Calculated properties

[RPBE at r2SCAN's lattice] α-quartz silica in P3221, nitrogen–sulfur complex (N_O–S_O), charge +1, C1 symmetry, local vibrational mode: the only one, in a phonon gap (remark: its lab check passed, but had no case like this): harmonic wavenumber = 924 cm-1
[ωB97M-V/C-PCM//B3LYP-D4] Si(CH3)3–OSiH3 + F⁻(aq) (Si–O cleavage, low-k OSG cluster model), 1 M etchant, 3 more waters treated explicitly, associative channel (remark: this method missed its lab check; the change with temperature is unreliable): log10 of the Eyring rate constant per bond (s⁻¹) at 80 °C and 1 M etchant = -1.2
[r2SCAN+rVV10] a shorted capacitor of tetragonal (P4mm) PbZr0.5Ti0.5O3 (001) between Al(001) electrodes, 17 cation planes thick, ending in PbO, ordered alloy, fcc Al strained to fit the film, abrupt single-domain model (remark: not checked against measurements): bulk value of the average out-of-plane cation–anion polar shift = 0.42 Å
[CCSD(T)//ωB97X-D3(BJ)] loss of CO from Mo(CO)(NH3) to give Mo(NH3) in the gas phase (remark: not checked against measurements; a ground state's spin is unsure): D_0 = 1.26 eV
[DFT-HSE06] F on O's site in a stack of amorphous Al2O3 between TaN(001) electrodes, 2.0 Å from the electrode's outer plane at interface 1, at a site bonded to 2 Al + 1 Ta, 8.0×10¹³ per cm² (remark: one site in one model; not checked against measurements): defect formation energy at the electrode Fermi level, referenced to F2 and O2 molecules = 0.70 eV
[optB88-vdW//rev-vdW-DF2] SiCl3CH3 adsorbed on Si-terminated IrSi(011) (axes b < a < c) (remark: the same calculation in rev-vdW-DF2 missed its lab check on binding energies): harmonic Gibbs free energy of adsorption at 10 Pa and 200 °C = 0.62 eV, harmonic Gibbs free energy of adsorption at 10 Pa and 300 °C = 0.86 eV, harmonic Gibbs free energy of adsorption at 10 Pa and 400 °C = 1.10 eV
[DFT (LDA)] wurtzite Al0.67Sc0.33N with Zn on 2.08% of the cation sites and O on 2.08% of the anion sites, stress-free, one quasi-random Al31Sc16ZnN47O cell (remark: not checked against measurements): lattice constant a = 3.252 Å, cell parameter c = 4.896 Å
[rev-vdW-DF2] HCO* -> CO* + H* on PtSi(011) with Si termination, in the b < a < c setting (remark: not checked against measurements): energy of reaction with all species adsorbed separately = 0.00 eV
[DFT-r2SCAN] amorphous In2O3 (a-In2O3), 11 non-hydroxyl O atoms (those within 4 Å of the defect) at interstitial H (charge +1; as a hydroxyl; nearest metals In at 2.6 Å, In at 2.7 Å, In at 2.8 Å, In at 2.9 Å and In at 3.1 Å) (remark: not checked against measurements; a learned potential made the glass; without the cell's charged background, about 0.2 eV higher per unit of positive charge): initial-state contribution to the mean oxygen 1s binding-energy shift from the same atoms in the absence of the defect = 0.17 eV
[RPBE on rescaled rev-vdW-DF2 geometries] substitutional F at the Ir site 4.4 Å below the Al/Ir-terminated IrAl(110) surface (remark: the same calculation in rev-vdW-DF2 missed its lab check on pure metals): E_sub (F from HF(g) − ½H2(g), Ir to Ir(s)) = 3.09 eV
[RPBE//r2SCAN+rVV10] otherwise H-covered Ge(001)-2×1, reaction Ge2H6(g) → GeH3* + GeH3* (dissociative adsorption; GeH3 goes to the Ge atom and GeH3 to the Si atom) at the two atoms of one dimer (bare Ge and bare Si), 2.56 nm² cell (remark: r2SCAN+rVV10 missed its lab check on barriers): barrier height referenced to the adsorbed state = 0.65 eV, apparent activation energy (TS relative to the separated reactants) = 0.84 eV, overall barrier height, largest energy difference between any state and a later, higher one = 0.84 eV
[harmonic transition-state theory on rev-vdW-DF2] reaction Mo(N(CH3)2)2* + H* → Mo(N(CH3)2)* + HN(CH3)2* on Mo(321) (remark: this method missed its lab check on barriers; the saddle is only one stage's, and another may be higher; DFT didn't follow the whole path): log₁₀(k_1/s⁻¹), forward step, per site with θ = 1 for each adsorbed reactant, T = 200 °C = -4.1, log₁₀(k_1/s⁻¹), forward step, per site with θ = 1 for each adsorbed reactant, T = 300 °C = -1.1, log₁₀(k_1/s⁻¹), forward step, per site with θ = 1 for each adsorbed reactant, T = 400 °C = 1.0, log10 k_b (s⁻¹ per site, unit coverages) at 300 °C = 6.6
[DFT-HSE06] wurtzite AlN with Mg on 8.33% of the cation sites and Hf on 8.33% of the cation sites, stress-free, one quasi-random Al40Mg4Hf4N48 cell (remark: the same calculation in r2SCAN+rVV10 missed its lab check): optical dielectric constant normal to the c-axis = 4.37, out-of-plane optical dielectric constant (parallel to c) = 4.61
[DFT-HSE06] monoclinic HfO2 in P21/c, interstitial N, net spin 1 μB at charge -2 and 0 μB at charge -3 (remark: one charge is never the lowest (negative U); the same atoms are lower as another defect; the carrier changes its orbital on the way; such barriers missed their lab check, and real ones can be far lower): height of the crossing point above the initial-state minimum in the configuration coordinate diagram, electron capture at q = -2 = 0.18 eV, Marcus activation energy for electron capture by the defect in charge state -2 = 0.10 eV
[r2SCAN with semicore states] amorphous In-Ga-Zn oxide (In:Ga:Zn = 2:2:1), O atom (bonded to 2 In and 1 Ga at 1.87 to 2.16 Å), defect-free, quenched sample 1 (remark: such values missed their lab check; a learned potential made the glass): C_Q(¹⁷O) = 5.11 MHz
[r2SCAN+rVV10//rev-vdW-DF2] HN(CH3)2/Al3Ti(110) (Al-terminated) (remark: the same calculation in rev-vdW-DF2 missed its lab check on binding energies): harmonic Gibbs free energy of adsorption at 10 Pa and 200 °C = 0.05 eV, harmonic Gibbs free energy of adsorption at 10 Pa and 300 °C = 0.30 eV, harmonic Gibbs free energy of adsorption at 10 Pa and 400 °C = 0.55 eV
[r2SCAN+rVV10] surface formed by adsorbing HF on bare InP(110) at an areal density of 4.1 nm⁻², reaction HF(g) → HF(surface, split or whole), A = 1.47 nm² per surface cell (remark: this method missed its lab check on metals; a rebuilt layer, which a real surface needn't reach): integral reaction energy at this coverage, averaged from zero coverage = -1.21 eV, interval-averaged reaction energy (coverage from 2.0/nm² to the current coverage) = -1.23 eV
[PBE0-D3(BJ)/SMD//B3LYP-D4] HF + SiH(OH)(SiH3)(OSiH3) → SiF(OH)(SiH3)(OSiH3) + H2 (in water), non-ionized species at 1 mol·L⁻¹ in pure water, solvent not modeled explicitly (remark: checked against only a few measurements; the continuum hydrates HF too weakly): reaction free energy at 25 °C = -116.9 kJ/mol
[DFT-HSE06] L12 NbRu3 in Pm-3m (remark: not checked against measurements; this method has a lower state, which isn't used): ballistic-limit conductance per cross-sectional area, current crossing the (001) plane = 1.52 ×10¹⁵ S/m², ballistic-limit conductance per cross-sectional area, current crossing the (110) plane = 1.50 ×10¹⁵ S/m², ballistic-limit conductance per cross-sectional area, current crossing the (111) plane = 1.53 ×10¹⁵ S/m², average Sharvin conductance per unit area over all plane orientations = 1.53 ×10¹⁵ S/m²
[DFT-PBEsol] Ag_3 cluster on the bare WC(0001) surface with W as the outermost layer, lowest-energy structure found, unreacted with the surface (remark: the same calculation in r2SCAN+rVV10 missed its lab check): −E_form per atom of the adsorbed cluster, relative to isolated adatoms (positive = stable) = 0.06 eV, E_(N−1) + E_1 − E_N (adsorbed clusters and isolated adatom) = 0.21 eV, excess energy per atom relative to the bulk metal = 0.00 eV, average binding energy per atom of the supported cluster, free-atom reference (positive = bound) = 3.08 eV
[rev-vdW-DF2] reaction CH2NC* + O* → CHNC* + OH* on the Ru(0001) surface: d_TS(C-H), breaking bond = 1.39 Å, H···O distance in the TS geometry (bond making) = 1.35 Å, magnitude of the TS imaginary frequency with the slab atoms held fixed = 1541 cm-1, net Bader charge of the adsorbate at the transition state = -1.40 e, change in forward activation energy on including zero-point energy = -0.18 eV
[PBEsol on r2SCAN geometries] cubic Cu (copper) in Fm-3m, shear displacement of 1/6[11-2] across the (111) slip plane, in-plane biaxial strain of +2% (positive = tensile) (remark: not checked against measurements): unstable stacking-fault energy, relaxed only along the normal = 211 mJ/m², generalized stacking fault energy (GSFE) at the end of the slip path, relaxed only normal to the fault plane = 55.1 mJ/m²
[DFT-r2SCAN] cubic Au (gold) in Fm-3m, S_Au at the unstable stacking fault along the 1/6[11-2] slip path on (111): QTAIM charge of S in the site adjacent to the fault plane = -0.34 e, nearest-neighbor distance of S on the site nearest the fault plane = 2.495 Å, net atomic charge of S from Bader analysis, far from the fault = -0.34 e, shortest interatomic distance to S at a site far from the fault = 2.504 Å, ΔV_rel at a site remote from the fault plane = 4.2 Å^3
[rev-vdW-DF2 on r2SCAN+rVV10 geometries] one Ru atom on free-standing graphene with a six-atom hole (one ring) whose 6 rim atoms each carry one H (remark: the same calculation in r2SCAN+rVV10 missed its lab check; a lower state that displaces an atom of the sheet isn't counted; a site away from the opening is lower): binding energy at the most stable site, relative to the free atom (positive = bound) = 2.13 eV, energy at the most stable site relative to an adatom on the pristine sheet = -0.30 eV